1. SiH3Cl* dissociating to SiH2Cl* + H* on Ni/Si-terminated NiSi(111) at 1.9 Me-amd/nm², 1.54 nm² cell, Me-amd: N,N'-dimethylacetamidinate: r2SCAN+rVV10//rev-vdW-DF2 (remark: the same calculation in rev-vdW-DF2 missed its lab check on clean surfaces' barriers; the layer rearranges into a higher form than its reference, and a lower one may exist; the search may have missed a lower arrangement of the layer; the barrier may be too low, as DFT didn't follow the whole path; getting through the layer probably has a higher barrier) reverse reaction barrier with respect to separately adsorbed products 1.25 eV, apparent activation barrier, referenced to the gas-phase reactant -0.38 eV
2. beta-gallium oxide, Ca substitutional on Ga, charge +1, spin 1, on the Ga site with 6 O at a mean 2.00 Å, about C1 symmetry, nucleus: Ga with 4 O at 1.81 to 1.91 Å, 1.91 Å from the atom with the most spin: PBEsol on HSE06 geometries CQ(⁶⁹Ga) 28.9 MHz, N↑ − N↓ in the atom's Voronoi cell -0.003 electrons
3. interstitial H near the interface of Si3N4 on GaN(1-100), 0.8 Å into the amorphous Si3N4 from interface 2, bonded to 1 N at charge +1, bonded to 1 Ga + 1 Si at charge -1, Fermi level at the VBM of GaN, against H2 molecules: HISS (remark: one site in one model; not checked against measurements) E^f (q = +1) -3.11 eV, E^f (q = 0) 2.34 eV, E^f (q = -1) 4.61 eV
4. extra H atom placed interstitially in amorphous In-Ga-Sn-Zn oxide with In:Ga:Sn:Zn = 2:1:1:2, N = 145 atoms, sample 1: r2SCAN + transition-state theory (remark: a learned potential made the glass; the activation energy is too high, to judge by measurements on In-Ga-Zn oxides) Arrhenius Ea of defect diffusivity D, charge +1, 100–400 °C 1.25 eV, log₁₀(D₀ / cm² s⁻¹) for charge state +1, 100–400 °C -1.4
5. gas-phase dissociation Zr(OMe)3(OSiMe3) → Zr(OMe)2(OSiMe3) + OCH3: ωB97M-V//ωB97X-D3(BJ) (remark: not checked against measurements) BDE at 0 K 4.86 eV
6. ordered In0.5Ga0.5As, lattice As atom given an initial recoil energy, CuAu-type ordered zinc blende, 2 Ga + 2 In nearest neighbours, 144-atom supercell, 0 K, PKA along [1 -0.47 -0.69], 56° from the nearest bond, impact parameter 1.2 Å to the In atom 4.8 Å ahead along the path: r2SCAN molecular dynamics (remark: not checked against measurements; from the kinematics of one head-on collision with a free atom) lowest Xe ion impact energy that can deliver the threshold recoil for any residual damage 13.5 eV, electron beam energy threshold for any lasting displacement damage 324 keV
7. bare tetragonal SrTiO3(001), SrO-ended, ordered monolayer of the carboxylic acid C7H6O2 (R-COOH → RCOO* + H*, R = phenyl, H* on a surface anion), packing density 2.2 molecules/nm², 2 per supercell: rev-vdW-DF2 (remark: this kind of calculation missed its lab check) adlayer thickness from the outermost atom of the uncoated surface to that of the adsorbates, disregarding hydrogen 4.4 Å
8. bare Rh(111), C atom (in CO; bonded to O, and to Rh of the surface) of reacted Cr(CO)6 (split into C4CrO4 (on Rh) and 2 × CO (on Rh)), coverage 1.01 per nm²: r2SCAN on r2SCAN+rVV10 geometries (remark: other products may be lower) C Bader charge (ground state) 1.00 e, q_Bader(C) with the core hole (hole charge included) 0.32 e, adsorbate's uptake of Bader electrons in response to core ionisation (overstates the charge transfer) 1.12
9. splitting of chemisorbed AlF2I into adsorbed AlFI and a fluorine adatom on Al-terminated NiAl(100): r2SCAN+rVV10//rev-vdW-DF2 (remark: the same calculation in rev-vdW-DF2 missed its lab check) activation energy from the adsorbed reactant 0.63 eV, apparent activation barrier, referenced to the gas-phase reactant -2.53 eV
10. dmbd detachment step Ru(dmbd)(CO)3* → Ru(CO)3* + dmbd* on Ru(10-15), with dmbd remaining adsorbed, dmbd: 2,3-dimethylbutadiene: rev-vdW-DF2 (remark: this method missed its lab check; it probably has a faster way to split; DFT didn't follow the whole path) activation energy from the adsorbed reactant 0.56 eV, apparent activation barrier, referenced to the gas-phase reactant -4.29 eV
11. amorphous In-Zn oxide (In:Zn = 2:1), In atom (bonded to 5 O; 2.60 Å from the defect) at two interstitial H from a split H2 (charge 0; as one H on metal and a hydroxyl; the metals nearest to either H are Zn at 1.6 Å, Zn at 1.7 Å, In at 2.6 Å, Zn at 2.6 Å and In at 2.6 Å): r²SCAN (remark: not checked against measurements; a learned potential made the glass; with the core hole its sign may differ) initial-state contribution to the In 1s binding energy shift from the average over In atoms in the defect-free film 0.15 eV, ΔEB(In 1s, initial state) with respect to the same site in the defect-free cell 0.18 eV
12. Al(001)/P4mm-BaTiO3(001)/Al(001) junction in short circuit, 17 cation planes thick, ending in BaO, fcc Al strained to fit the film, started as one domain, polarity named as it started: PBEsol on r2SCAN+rVV10 geometries (remark: not checked against measurements; the film split into two opposed domains, so its polarization and field are only means; an electrode reconstructed; sensitive to spin; carriers spilled into the film in r2SCAN+rVV10, so barriers and fields reflect a pinned band edge, not the interface; rough, as the potential in the film isn't linear) electric field across the film thickness (negative when opposing the polarisation) 0.0 MV/cm
13. product complex of the gas-phase ligand exchange WO2Cl2 + Al(N(CH3)2)3 → WO2(N(CH3)2)Cl + Al(N(CH3)2)2Cl, singlet spin state: r2SCAN-D4//ωB97X-D3(BJ) (remark: not checked against measurements) ΔH_298 with respect to the isolated reactants -250.0 kJ mol⁻¹
14. pentamolybdenum trisilicide in I4/mcm, tetragonal, W5Si3 structure, sheared on the (110) plane in the [001] direction, all other stresses zero: r²SCAN small-strain shear modulus 115 GPa
15. bond scission in SiBrI* yielding SiI* + Br* on Si-terminated HfSi(210) (axes chosen so that b < c < a): harmonic transition-state theory on optB88-vdW//rev-vdW-DF2 (remark: the same calculation in rev-vdW-DF2 missed its lab check on barriers) 200 °C forward rate constant, log10(k/s⁻¹) 11.8, 300 °C forward rate constant, log10(k/s⁻¹) 12.0, 400 °C forward rate constant, log10(k/s⁻¹) 12.1, log10 of the backward rate constant in site⁻¹ s⁻¹ at 300 °C and unit coverages 10.0
16. TiO2:Zn,Sb (rutile, 4 Zn_Ti + 8 Sb_Ti in 12 f.u.), stress-free P42/mnm cell, most stable ordering found, in the frame of the ideal rutile cell with a ≤ b: r2SCAN+rVV10 (remark: this method missed its lab check; undoped rutile TiO2 comes out much too soft) soft-mode frequency along the a axis 174 cm-1, frequency of the b-polarised soft phonon 174 cm-1, polar soft-mode frequency ωSM along c 458 cm-1, Δε_soft/ε_ion along a 0.23, Δε_soft/ε_ion along b 0.23, soft-mode fraction of the ionic dielectric tensor component ε_ion,cc 0.85
17. vacancy-containing SrZrO3 perovskite (1 Zr-site and 2 O-site vacancies in 8 formula units), relaxed to zero stress, lowest-energy configuration sampled, SG P1: r2SCAN+rVV10 (remark: not checked against measurements; the perovskite cell is partly reconstructed) O contribution to the valence band maximum 0.90, Sr contribution to the valence band maximum 0.06, zirconium character of the conduction-band-edge states 0.83, strontium character of the conduction-band-edge states 0.11, oxygen character of the conduction-band-edge states 0.06
18. monoclinic ZrO2 in P21/c, Ge on Zr's site next to Ta on Zr's site, charge 0, spin 1/2, about C1 symmetry, nucleus: O with 3 Zr at 2.10 to 2.22 Å, 2.42 Å from the atom with the most spin: DD-PBE0 on HSE06 geometries (remark: this charge is never the stable one) ¹⁷O A_iso -37.8 MHz, ¹⁷O anisotropic HFCC A_aniso (A∥ = A_iso + 2A_aniso) -8.78 MHz, ¹⁷O quadrupolar coupling constant CQ -0.91 MHz, N↑ − N↓ in the atom's Voronoi cell 0.065 electrons
19. wet-etch step in which HF in water breaks the Hf-O bond of the HfO2 cluster model Hf(OH)3-OHf(OH)3, 6 additional explicit waters, etchant concentration 1 mol/L, via initial coordination of the entering group to the metal: ωB97M-V/C-PCM//B3LYP-D4 (remark: this method missed its lab check; includes the metal's uptake of water; the metal may hold too few waters; forms with a further bridge, which can be much lower, were left out) Gibbs energy change ΔG for forming the prereaction complex from the separated reactants at 25 °C -176.9 kJ mol⁻¹, Gibbs free energy of the first transition state (Hf-F bond formation) relative to the separated reactants at 25 °C -144.6 kJ mol⁻¹, Gibbs free energy of the intermediate (bond intact, new non-water ligand on the metal) relative to the separated reactants at 25 °C -211.0 kJ mol⁻¹, ΔG‡(TS2) with respect to the separated reactants for Hf–O bond scission at 25 °C -168.9 kJ mol⁻¹, G(product complex) − G(separated reactants) at 25 °C -199.6 kJ mol⁻¹
20. amorphous InGaZnO_x (In/Ga/Zn molar ratio 3/1/1), O atom (neighbours Ga at 1.94 Å (which has 4 O), Zn at 2.06 Å (4 O), In at 2.20 Å (5 O), In at 2.40 Å (5 O); 2.63 Å from the defect) at an O vacancy (charge +2; the missing O was bonded to 3 In; nearest metals In at 2.2 Å, In at 2.5 Å, In at 3.1 Å, Ga at 3.5 Å and In at 3.5 Å), broadened by 1 eV, energy scale aligned to the experimental peak of ZnO: LAK with a full core hole on r2SCAN geometries (remark: not checked against measurements; a learned potential made the glass) O K-edge absorption cross section at the 1st of 3 peaks 0.97 Mb, O K-edge XAS peak cross-section (peak 2 of 3) 0.63 Mb, absolute height of the 3rd of 3 oxygen K-edge absorption peaks 0.47 Mb
21. vapor-phase exchange reaction [Ti(CH3CH(CH3)O)4] + Si2H6 → [TiH(CH3CH(CH3)O)3] + CH3CH(CH3)OSiH2SiH3: transition-state theory with Eckart tunneling on PBE0-D3(BJ)//ωB97X-D3(BJ) (remark: not checked against measurements) log10 of the high-pressure-limit rate constant (cm³ molecule⁻¹ s⁻¹) at 100 °C -22.2, log10 of the high-pressure-limit rate constant (cm³ molecule⁻¹ s⁻¹) at 200 °C -20.9, log10 of the high-pressure-limit rate constant (cm³ molecule⁻¹ s⁻¹) at 300 °C -20.0, log10 of the high-pressure-limit rate constant (cm³ molecule⁻¹ s⁻¹) at 400 °C -19.3
22. tantalum diboride in P6/mmm, hexagonal, Ga interstitial: optB86b-vdW on r2SCAN geometries (remark: not checked against measurements; it pushes an atom of B off its site) heat of solution of Ga from bulk gallium 8.37 eV
23. orthorhombic (Pca2_1) Hf0.5Zr0.5O2(001) ferroelectric capacitor with W(110) electrodes at zero bias, 8 cation planes thick, ordered alloy, bcc W strained to fit the film, abrupt single-domain model, polarization counted from cubic fluorite, with Ru in place of the metal of the electrode's first plane at its top interface, polarized toward the top interface, planes counted from the interface that the polarization points away from: r2SCAN+rVV10 (remark: not checked against measurements; an electrode reconstructed) local density of states at the Fermi energy in cation plane 7 0.0057 per eV per cation, local density of states at the Fermi energy in cation plane 8 0.11 per eV per cation
24. TiN(001)/a-ZrO2/TiN(001) stack with 5.2 extra O atoms per nm², N atom (bonded to 5 Ti at 2.06 to 2.15 Å; 3.1 Å from the defect's centre; in the electrode's outer plane) at N on O's site (2.0 Å into the amorphous ZrO2 from the electrode's outer plane) in a stack: LAK ΔSCF on r2SCAN geometries (remark: atoms' shifts narrowly missed their lab check; one small model of the interface) N 1s core-electron binding energy (CEBE) from the Fermi level, with one-line calibration to experiment 396.27 eV, N 1s XPS peak shift on the binding-energy scale, measured from the mean position inside the defect-free electrode -0.96 eV
25. bare Cu(100), reaction ZnEt2 → ZnEt* + Et* (dissociative adsorption), 1.01 nm² cell: rev-vdW-DF2//r2SCAN+rVV10 (remark: not checked against measurements) energy of reaction, from isolated reactants to product -1.15 eV, reaction energy ΔE, separated reactants → product, at the most favorable site found -1.29 eV
26. an In dangling bond (backed by two As and one O) near the interface of HfO2 on In-terminated InAs(001), 0.3 Å into the InAs from interface 1, the upper cation-terminated (001) face of InAs against HfO2, total charge 0, reaction: In• + HCl → In-Cl + H: HISS (remark: one path at one site in one model; the released atom ends up bonded, not free; an end point may not be fully relaxed; not checked against measurements) energy of the reaction-path starting point relative to the neutral dangling bond and HCl at infinite separation 0.96 eV, transition-state energy, ETS, with the bare neutral dangling bond and HCl in the gas phase as the energy zero 1.06 eV
27. 6-fold site of α-AlF3(01-12), reaction Al(HCOO)2* + F* → Al vacancy + AlF(HCOO)2(g) at a top Al atom (originally bonded to 6 F), 1.92 nm² surface cell: ωB97M-V//r2SCAN+rVV10 (remark: not checked against measurements; a state may be metastable) etch product desorption energy 6.69 eV
28. cubic zinc selenide, Sb substitutional on Zn, charge state +1: PBEsol (remark: from a small supercell, whose images affect the defect strongly) antimony–selenium distance for the 4 closest selenium neighbors 2.73 Å, radial force constant kr between Sb and each of its 4 nearest Se neighbours 4.4 eV/Å²
29. otherwise H-covered GaN(000-1), reaction C2H5* + H* → C2H6(g) (recombinative desorption) at two neighbouring top atoms (N-C2H5 and N-H), H on three top atoms in four, 1.05 nm² cell: RPBE//r2SCAN+rVV10 (remark: not checked against measurements; its electronic state is in doubt) reaction energy, final state = products on the surface before desorption 3.18 eV, energy needed to release the adsorbed product into the gas phase -0.14 eV
30. ordered Hf0.5Zr0.5O2 in Pc, monoclinic, defect pair of a Ta substitutional on Hf and the O self-interstitial, polar orthorhombic phase, Hf and Zr in alternate (001) planes, charge -2, spin 1/2, about C1 symmetry, nucleus: O with 2 Zr at 2.07 to 2.17 Å, 1 Hf at 2.08 Å and 1 Ta at 2.65 Å, 2.65 Å from the atom with the most spin: r2SCAN on HSE06 geometries (remark: in a test radical the isotropic part was over 25% off the all-electron value) ¹⁷O A_iso -5.04 MHz, ¹⁷O anisotropic HFCC A_aniso (A∥ = A_iso + 2A_aniso) -0.57 MHz
31. purple plague in Fm-3m, cubic, Ni substitutional on Al, Δμi ≤ 0 and vacancy E_f ≥ 0 as the only bounds on the rich limits, no limits from other compounds: PBEsol on r2SCAN geometries (remark: not checked against measurements) dissolution energy of Ni from bulk Ni (Au-rich) 0.53 eV, dissolution energy of Ni from bulk Ni (Al-rich) 1.20 eV
32. surface reaction Pt(CO)* ⟶ Pt* + CO* over Si-terminated PtSi (011) (b < a < c) bearing 15.8 Si per nm² of precoverage, surface cell area 1.58 nm²: r2SCAN+rVV10//rev-vdW-DF2 (remark: this method puts whole depositions too far uphill; the surface itself rearranges; the search may have missed a lower arrangement of the layer) reaction energy for separately adsorbed reactants and products 0.49 eV